{"formula": "SrRhGe", "sg": "Pnma, orthorhombic", "xc": "r²SCAN", "volume per atom [Å3/atom]": 21}